First-principles data

InSn$_{3}$Se$_{4}$ [P4/mmm], neutral Sn on the Se site (Sn$_\text{Se}$) (next to 1 In and 5 Sn), 32 atoms per supercell, pure elements as reference
functional: r2SCAN+SOC
remark: doubtful: it includes the strain energy of another functional's geometry
ΔE$_{f}$: 1.63 eV

SrNi$_{3}$ [R-3m]
functional: SOGGA11
DOS within ~0.4 eV of E$_{F}$: 1.250 states/eV per atom
spin polarisation near the Fermi level: -24.55 %
largest local magnetic moment (spin contribution): 0.345 μB

WCr$_{5}$ [C2/m], (100) surface, 8.6 Å thin film
functional: vdW-DF-cx
workfunction: 4.39 eV

La$_{3}$SiN$_{3}$O$_{2}$ [Fmm2], F-on-O substitution (F$_\text{O}$) (14-fold site), 1 of 8 replaced
functional: r2SCAN
remark: doubtful
total spin magnetic moment of the cell: 0.386 μB
largest local magnetic moment (spin contribution): 0.025 μB

InNiGe [F-43m], (110) surface, 10.4 Å thin film
functional: r2SCAN
surface energy per unit area: 1.01 J/m²

Hf$_{2}$PdGe$_{2}$ [P4/mbm], (100) surface, 13.1 Å thin film
functional: optB88-vdW
workfunction: 3.77 eV

CoFCl [P21/m], sheet, 2 layers
functional: r2SCAN
magnetic moment: 1.00 μB per atom

V$_{6}$IrNi [Pm-3], Fe-on-Ir substitution (Fe$_\text{Ir}$), 1 of 4 replaced
functional: PBEsol
DOS within ~0.4 eV of E$_{F}$: 1.000 states/eV per atom

ScInSnF$_{6}$ [P3]
functional: r2SCAN+rVV10
remark: doubtful
volume: 16.6 Å³ per atom

Ba3SnN [P63/mmc], neutral Sn vacancy, 30-atom cell
functional: r2SCAN+rVV10
DOS within ~0.4 eV of E$_{F}$: 0.677 states/eV per atom

Pd$_{3}$AgCu$_{3}$AuIn$_{4}$ [P3m1]
functional: AM05
remark: doubtful: it includes the strain energy of another functional's geometry
E$_{mix}$ (ref. Pd$_{3}$AgCu$_{4}$In$_{4}$ and Pd$_{3}$AgAu$_{4}$In$_{4}$, both P3m1): -2.343 meV per atom

YTlSSe [P63mc], (11-20) surface, 6.0 Å film
functional: HISS
calculated band gap E$_{g}$: 2.74 eV

MgMo$_{2}$Si$_{2}$ [P4/mbm], (100) surface, 13.2 Å thin film
functional: TM
remark: doubtful: it includes the strain energy of another functional's geometry
surface energy per unit area: 2.85 J/m²

Tl2MnCl2Br4 [I4/mmm]
functional: HISS
calculated band gap E$_{g}$: 1.15 eV

HoPO4 [I41/amd], (110) surface, 4.9 Å film
functional: HSE06
calculated band gap E$_{g}$: 5.89 eV

ZrSn2S2Se4 [Cm], sheet, 1 layer
functional: LDA
remark: doubtful: it includes the strain energy of another functional's geometry
heat of formation: -0.67 eV per atom

CaMg$_{4}$Pd$_{2}$ [P4$_{2}$/mnm]
functional: SG4
DOS within ~0.4 eV of E$_{F}$: 0.429 states/eV per atom

Zr$_{3}$Pt$_{2}$PdAlIn$_{2}$ [Amm2]
functional: r2SCAN
DOS within ~0.4 eV of E$_{F}$: 0.366 states/eV per atom
VRH shear modulus G: 67.73 GPa
modulus of elasticity (Hill average): 176.0 GPa
isotropic Poisson ratio (VRH): 0.299
longitudinal sound velocity v$_{l}$ (polycrystalline): 4.860 km/s
transverse acoustic velocity v$_{T}$ in polycrystalline form: 2.600 km/s

Pd$_{5}$In$_{2}$Ge [Pbam], (100) surface, 11.2 Å thin film
functional: r2SCAN
workfunction: 4.42 eV

BeNi$_{2}$Si [P4/mmm], neutral Ni on the Si site (Ni$_\text{Si}$), 32-atom supercell
functional: r2SCAN
mean outward relaxation of the nearest neighbours around the defect: 0.011 Å
maximum host-atom displacement: 0.087 Å

Cr$_{2}$MoCo$_{5}$ [Cmmm]
functional: RPA@PBEsol
remark: doubtful: it includes the strain energy of another functional's geometry
E$_{mix}$ (ref. Cr$_{3}$Co$_{5}$ and Mo$_{3}$Co$_{5}$, both Cmmm): 3.791 meV per atom

LaPt [Cmcm], (100) surface, 5.9 Å thin film
functional: r2SCAN
DOS within ~0.2 eV of E$_{F}$: 0.522 states/eV per atom

Zr5Mo [P4/mmm], (110) surface, 7.0 Å film
functional: r2SCAN+SOC
DOS within ~0.2 eV of E$_{F}$: 1.469 states/eV per atom

Y3Pt2Au3 [P31m], Lu substituting for Y, 1 in 9
functional: rMS-RPBEl
remark: doubtful: it includes the strain energy of another functional's geometry
substitutional energy: 0.06 eV